DFT results

[PBEsol] ScZr₃As₄ (P4/mmm, tetragonal): PBEsol temperature derivative of pressure at constant volume and 300 K = 3.41 MPa/K
[PBEsol] ThP₂ (Pnma, orthorhombic): PBEsol temperature derivative of pressure at constant volume and 300 K = 2.34 MPa/K
[PBEsol] KAcPoTe (P6̄m2, hexagonal): PBEsol temperature derivative of pressure at constant volume and 300 K = 1.30 MPa/K
[PBEsol] RbNaSiF₆ (F4̄3m, cubic): PBEsol temperature derivative of pressure at constant volume and 300 K = 3.12 MPa/K